Calculated properties

PBEsol gives tetragonal Be12V (I4/mmm) (-0.5% (001) biaxial strain) a strain normal to the (001) plane of 0.167 %. PBE gives L10 NiFe (P4/mmm) (+1% (001) biaxial strain) a strain normal to the (001) plane of -0.995 %. PBEsol predicts that tetragonal YSc2AlN4 (I-4m2) (+0.75% (001) biaxial strain) has a strain normal to the (001) plane of -0.410 %. r2SCAN predicts that tetragonal Nb2CN (P4/mmm) (-0.5% (001) biaxial strain) has a strain normal to the (001) plane of 0.261 %. PBEsol gives CaZnO2 (P-4m2) (+0.75% biaxial strain in the (001) plane) a strain normal to the (001) plane of -1.879 %. PBE predicts that tetragonal BaTiO3 (P4mm) (-3.6% biaxial strain in the (001) plane) has a strain normal to the (001) plane of 11.41 %. PBEsol predicts that ScBa2BiO6 (P4/mmm) (+1.5% biaxial strain in the (001) plane) has a strain normal to the (001) plane of -0.779 %. PBEsol gives tetragonal MoTiTe4 (P4/mmm) (+1.5% (001) biaxial strain) a strain normal to the (001) plane of -1.873 %. PBE gives tetragonal CoNi3Si8 (P4/mmm) (-1% (001) biaxial strain) a strain normal to the (001) plane of 1.343 %. PBEsol predicts that tetragonal Ba2TiRuO6 (P4/mmm) (-0.5% (001) biaxial strain) has a strain normal to the (001) plane of 0.341 %. PBEsol gives tetragonal VTiTaC3 (I4mm) (+0.8% (001) biaxial strain) a strain normal to the (001) plane of -0.305 %. rev-vdW-DF2 predicts that CuFeOTe (P4/nmm) (-1.2% biaxial strain in the (001) plane) has a strain normal to the (001) plane of 0.280 %. PBEsol predicts that tetragonal InGaAl2N4 (P-42m) (+1% (001) biaxial strain) has a strain normal to the (001) plane of -1.199 %. PBE predicts that WGeSi (I4mm) (-2% biaxial strain in the (001) plane) has a strain normal to the (001) plane of 0.979 %. PBE gives tetragonal Ca2Cu6P5 (I4/mmm) (-2% (001) biaxial strain) (remark: doubtful) a strain normal to the (001) plane of 1.873 %. PBEsol predicts that tetragonal NaLi2CuO2 (I4mm) (+3% (001) biaxial strain) has a strain normal to the (001) plane of -2.221 %.